Calculated properties

Task: estimate the r²SCAN result for V on Si's site in β-Si3N4 (P63/m) (charge +1).
Answer: separation between the vanadium atom and each of its 3 nearest nitrogen atoms 1.80 Å, V–N bond-stretching stiffness for each of the 3 N atoms closest to V 20.3 eV/Å², separation between vanadium and its 4th closest neighboring nitrogen atom 1.81 Å and k_stretch(V–N) for the 4th nearest N 18.8 eV/Å²